Q: What does r2SCAN give for Mn on Ga's site in beta-Ga2O3 in C2/m (in its lowest form at each charge) (remark: not checked against measurements)?
A: The V_rel (q = +1, EF = VBM) is -2.9 Å^3 and the ΔV_rel (q = +1, EF = EC) is 4.4 Å^3.

Task: estimate the PBE0-D3(BJ)/SMD//B3LYP-D4 result for the aqueous cleavage of the Ti-O bond of Ti(OH)2F-OTi(OH)3 (a cluster model of TiO2) by F⁻ (3 further explicit waters, etchant at 1 mol/L, a path on which the metal first binds the new group) (remark: this method missed its lab check; the metal has fewer neighbors than in many solids, so may react far more easily than its film; the metal may hold too few waters; ωB97M-V's barriers on metals are below measured ones; forms with a further bridge, which can be much lower, were left out).
Answer: Gibbs free energy barrier at 25 °C (largest rise from the reactants or any preceding minimum) 41.9 kJ mol⁻¹ and log10 k (Eyring, per bond, k in s⁻¹, 25 °C, 1 M etchant) 5.4

Q: What does BEEF-vdW on rev-vdW-DF2 geometries give for an ordered monolayer of the carboxylic acid C12H24O2 (R-COOH → RCOO* + ½ H2, R = undecyl) on bare Ru(0001) substrate (2-molecule cell, 4.54 molecules/nm²) (remark: this kind of calculation missed its lab check; such changes were mostly too negative)?
A: The overlayer-induced change in work function ΔW is -1.37 eV.

Task: estimate the rev-vdW-DF2 result for PH3 adsorbed on the clean C54 TiSi2(001) surface (intact molecule, surface coverage 0.64 nm^-2) (remark: the thin slab distorts; the surface is metastable, as it has a lower form; at best metastable, as a reacted form is lower in r2SCAN+rVV10).
Answer: length of the shortest adsorbate-to-surface P-Ti bond 2.57 Å

Task: estimate the r²SCAN+rVV10 result for the etch step (*Si)3Si(OH) + HCl(g) → (*Si)3SiCl + H2O(g) (HCl replacing OH) on Si(111):OH (one OH bound to each first-layer Si) (simulation box with 1.15 nm² in-plane area) (remark: this method missed its lab check on barriers; a higher saddle may lie on the way; a lower path may exist; the saddle covers only a later part of the step).
Answer: ΔE‡ relative to the initial state of the path 0.61 eV and ETS (relative to separated reactants) 0.03 eV

Task: estimate the RPBE//rev-vdW-DF2 result for the reaction SiIOC(CH3)(CHC(CH3)(O))* → acac* + SiI* on Si-terminated CoSi2(111) (acac: acetylacetonate) (remark: not checked against measurements).
Answer: reaction energy for separately adsorbed reactants and products -0.31 eV

Task: estimate the HSE06-D3(BJ)//r²SCAN+rVV10 result for a neutral Ga atom on Si's site in clean Si(001)-2×1, calculated in a cell of four dimers (1.18 nm² cell) (remark: r2SCAN+rVV10 missed its lab check; may include the trapping of the dopant's carrier).
Answer: energy change on moving the atom from the ninth to the sixth layer -0.03 eV

Task: estimate the PBEsol on HSE06 geometries result for interstitial H (charge +1; 8.3 Å into the Si from the interface; nearest its centre are H at 0.0 Å, Si at 1.6 Å and Si at 1.6 Å) in a stack of SiO2 on (001) silicon (model 3) (remark: atoms' shifts narrowly missed their lab check; one small model of the interface).
Answer: initial-state contribution to the defect-induced Si 2p binding-energy shift ΔEB, averaged over 2 atoms at a distance of 3.9 Å from the defect center 0.32 eV, defect-induced Si 2p core-level binding-energy shift without final-state effects, for an individual atom 4.0 Å from the defect centre 0.31 eV and initial-state contribution to the defect-induced Si 2p binding-energy shift ΔEB, averaged over 2 atoms at a distance of 4.1 Å from the defect center 0.30 eV

Task: estimate the B2GP-PLYP-D3(BJ)//ωB97X-D3(BJ) result for the gas-phase dissociative ionization e⁻ + BMe3(NCMe) → BMe2(NCMe) + CH3⁺ + 2 e⁻ (NCMe: acetonitrile) (remark: not checked against measurements).
Answer: thermodynamic energy threshold E_thr at 0 K 12.41 eV

Task: estimate the r²SCAN+rVV10 result for a shorted capacitor of polar (Pca21) Hf0.5Zr0.5O2 (001) between W(110) electrodes (8 cation planes thick, ordered alloy, bcc W strained to fit the film, single domain, polarization counted from cubic fluorite, with Si in place of all the outermost cations at its top interface, polarized away from the top interface) (remark: not checked against measurements; an interface reacted).
Answer: Pz(film center)/Pz(bulk) 102 %

Q: What does harmonic transition-state theory on optB88-vdW//rev-vdW-DF2 give for the reaction CH3C(CH)CH3* → CH3C(C)CH3* + H* on Al-terminated γ-TiAl(110) (remark: the same calculation in rev-vdW-DF2 missed its lab check on barriers)?
A: The log₁₀ of the forward rate constant kf (s⁻¹) at 200 °C is 10.7, the log₁₀ of the forward rate constant kf (s⁻¹) at 300 °C is 11.2, the log₁₀ of the forward rate constant kf (s⁻¹) at 400 °C is 11.6 and the log10 kb (s⁻¹ per site, unit coverages) at 300 °C is 5.5.

Task: estimate the transition-state theory on optB88-vdW//r²SCAN+rVV10 result for the reaction C6H6N* + H2 → aniline + H* at a full inhibitor layer of aniline (bound by aniline + OH* → C6H6N* + H2O; 4.2 per nm²) on OH-covered Cu2O(100) (5.6 bridging OH per nm²), a model for native Cu oxide (1.43 nm² slab cell, gas phase at 10 Pa) (remark: r2SCAN+rVV10 missed its lab check on layers' densities and losses; a higher saddle may lie on the way; a lower path may exist).
Answer: log kb (base 10, backward reaction, s⁻¹) at 250 °C 3.9 and base-10 logarithm of the reactive sticking coefficient, 250 °C -17.1

Task: estimate the HSE06 result for Mg on Si's site next to interstitial H in 4H-SiC in P63mc (4H polytype, charge +1, spin 1, on the quasi-cubic site of Si, about Cs symmetry, nucleus: C with 3 Si at 1.85 to 1.87 Å and 1 Mg at 2.13 Å, with the most spin, mean of 2 alike).
Answer: principal ¹³C hyperfine coupling constant of smallest magnitude -1.49 MHz, middle principal component of the carbon-13 HFC tensor (ordered by magnitude) -2.69 MHz, ¹³C hyperfine principal value Azz (largest in magnitude) 59.7 MHz and core-polarization contribution to the ¹³C isotropic hyperfine coupling constant -24.3 MHz

Q: What does r²SCAN+rVV10 give for Y/Ta co-substituted Pca2₁ ZrO2 (Y on 6.25% of cation sites, Ta on 6.25% of cation sites) (in-plane lattice fixed to the polar phase's (001) plane at +2% biaxial strain, most stable orientation of this phase, one Zr28Y2Ta2O64 special quasirandom structure)?
A: The mean Bader charge on Y atoms is 2.26 e, the mean Bader charge on Zr atoms is 2.69 e, the mean Bader charge on Ta atoms is 3.03 e and the mean Bader charge on O atoms is -1.34 e.

Q: What does CCSD(T)//ωB97X-D3(BJ) give for the IrO2 + Br channel of gas-phase IrO2Br dissociation (remark: not checked against measurements; some of this molecule's thresholds have a large triples correction)?
A: The energy required to break the bond at T = 0 K is 2.99 eV.

Q: What does ωB97M-V//PBE0-D3(BJ) give for the gas-phase reaction Hf(NMe2)3(NiPr2) → HfH(NMe2)3 + iPrN=CMe2 (remark: not checked against measurements; the saddle lies below the separated products)?
A: The HTS − H_reactants at 298 K, single step is 151.0 kJ mol⁻¹, the Gibbs free energy of activation at 298 K and 1 bar (one step) is 157 kJ mol⁻¹, the Gibbs free energy of activation at 500 K and 1 bar (one step) is 159 kJ mol⁻¹ and the Gibbs free energy of activation at 700 K and 1 bar (one step) is 160 kJ mol⁻¹.